DFT results

dichromium phosphide (Cr2P) in Fm-3m; MGGAC; N(E) within ~0.4 eV of E_F 0.718 states/eV per atom; spin polarisation of the electronic states near the Fermi level -24.55 %; maximum local spin moment 2.899 Bohr magnetons
indium (In) in R-3m; LDA; N(E) within ~0.4 eV of E_F 0.429 states/eV per atom
AlCdRh4TiZn in P4mm, 2 + 2 superlattice; PBEsol; N(E) within ~0.4 eV of E_F 0.276 states/eV per atom
Cu3Sn in P63/mmc; r2SCAN; N(E) within ~0.4 eV of E_F 0.271 states/eV per atom
TaN in P-62m; PBEsol; N(E) within ~0.4 eV of E_F 0.117 states/eV per atom
AuTi2 in I4/mmm; HSE06; N(E) within ~0.4 eV of E_F 0.380 states/eV per atom
C2N2NbVZr2 in P2/m, 2 + 2 superlattice; r2SCAN; N(E) within ~0.4 eV of E_F 0.395 states/eV per atom
GaOs4 in I4/m; WC; N(E) within ~0.4 eV of E_F 0.969 states/eV per atom
AlNa2Te4Ti in P-3m1, 1 + 1 superlattice; vdW-DF2; N(E) within ~0.4 eV of E_F 0.455 states/eV per atom; spin polarisation of the electronic states near the Fermi level 73.05 %; maximum local spin moment 0.871 Bohr magnetons
MoGeO2 in R-3m; PBEsol; N(E) within ~0.4 eV of E_F 0.336 states/eV per atom
AlGaNp in P6/mmm, 2 + 2 superlattice; PBEsol; N(E) within ~0.4 eV of E_F 1.593 states/eV per atom; spin polarisation of the electronic states near the Fermi level 38.57 %; maximum local spin moment 3.294 Bohr magnetons
ordered SrCuAl0.5Ga0.5N in P21/m, 2 + 2 superlattice; HSE12s; N(E) within ~0.4 eV of E_F 0.228 states/eV per atom
Ag2CuNi in Cmmm, 1 + 1 superlattice; HSE06; N(E) within ~0.4 eV of E_F 0.273 states/eV per atom
CoCu6IrNiPt in P1, 2 + 2 superlattice; HSE06; N(E) within ~0.4 eV of E_F 0.259 states/eV per atom; spin polarisation of the electronic states near the Fermi level -1.58 %; maximum local spin moment 2.299 Bohr magnetons
AlCdGaTi in Pmmm, 3 + 3 superlattice; r2SCAN; N(E) within ~0.4 eV of E_F 0.358 states/eV per atom; VRH Poisson's ratio 0.244; v_L (polycrystal) 5.464 km s⁻¹; transverse sound velocity v_t of the polycrystalline aggregate 3.179 km s⁻¹; Debye temperature from elastic constants 410.7 K
GeIr in Pnma; MS-B86bl; N(E) within ~0.4 eV of E_F 0.505 states/eV per atom
Ca2PtRhSi2 in P-4m2, 1 + 1 superlattice; WC; N(E) within ~0.4 eV of E_F 0.570 states/eV per atom
nickel digermanide (NiGe2) in Fm-3m; MVS; N(E) within ~0.4 eV of E_F 0.339 states/eV per atom
CoNiPdPt3Si6 in Pm; PBEsol; N(E) within ~0.4 eV of E_F 0.169 states/eV per atom
ordered SrAl0.5In0.5Bi2 in Pmma, 2 + 2 superlattice; PBEsol (remark: doubtful: the k-mesh, or the interpolation on it, may be too coarse); N(E) within ~0.4 eV of E_F 0.462 states/eV per atom
Ca6Mg2CN in P4/mmm, 2 + 2 superlattice; optB88-vdW; N(E) within ~0.4 eV of E_F 0.859 states/eV per atom
hexagonal Ni3Sn; LDA (remark: doubtful: the average over energy may be far from the value at the Fermi level itself, and can even change the other way); N(E) within ~0.4 eV of E_F 0.753 states/eV per atom
HfInSc2 in P4/mmm; PBEsol; N(E) within ~0.4 eV of E_F 0.969 states/eV per atom
CoNi3Se4 in P-43m; r2SCAN+rVV10; N(E) within ~0.4 eV of E_F 0.691 states/eV per atom; spin polarisation of the electronic states near the Fermi level 26.51 %; maximum local spin moment 1.642 Bohr magnetons; orbital moment m_orb of the most strongly magnetic element 0.063 Bohr magnetons
BiTeU in P4/nmm; PBEsol; N(E) within ~0.4 eV of E_F 2.213 states/eV per atom; spin polarisation of the electronic states near the Fermi level 87.13 %; maximum local spin moment 2.429 Bohr magnetons
AlMg2Y3 in P-3m1; MS1; N(E) within ~0.4 eV of E_F 0.768 states/eV per atom
MnPd4Ni3 in I4/mmm; vdW-DF2; N(E) within ~0.4 eV of E_F 1.336 states/eV per atom; spin polarisation of the electronic states near the Fermi level -22.10 %; maximum local spin moment 3.567 Bohr magnetons
TaTi in P-6m2, 3 + 3 superlattice; r2SCAN; N(E) within ~0.4 eV of E_F 1.297 states/eV per atom
InRu2Ta in Fm-3m; LDA; N(E) within ~0.4 eV of E_F 0.287 states/eV per atom
Co2FeGa2HfIr2 in P-4m2; PBEsol; N(E) within ~0.4 eV of E_F 0.529 states/eV per atom; spin polarisation of the electronic states near the Fermi level -36.74 %; maximum local spin moment 2.710 Bohr magnetons
AgCuGaRuSc4 in R3m, 1 + 1 superlattice; r2SCAN-L; N(E) within ~0.4 eV of E_F 0.612 states/eV per atom
ordered Sc3Hf0.5Zr0.5 in P-1, 2 + 2 superlattice; PBEsol (remark: doubtful: the average over energy may be far from the value at the Fermi level itself, and can even change the other way); N(E) within ~0.4 eV of E_F 1.490 states/eV per atom